Simulation summary

When the etch step (*O)TiF3 + HF(g) + H2O(g) → *OH + H2O(g) + TiF4(g) (HF breaking the last Ti-O back bond, with H2O as the proton's relay; once the site has reacted with 2 HF; Ti in place of the reacting Si atom; the site also has a dative bond to *OH) on α-cristobalite SiO₂(101) surface with 4.9 single silanols/nm² (1.63 nm² slab model) is calculated with rev-vdW-DF2//r2SCAN+rVV10 (remark: not checked against measurements), the co-adsorption energy of the two reactant molecules (negative if bound) is -1.13 eV, the ΔE_rxn with reactants and products at infinite separation is 0.16 eV, the reaction energy ΔE at the most favourable site found (isolated reactants to isolated products) is 0.08 eV, the ΔE (separated reactants → adsorbed products) is -1.44 eV and the total desorption energy of the two gaseous products is 1.60 eV.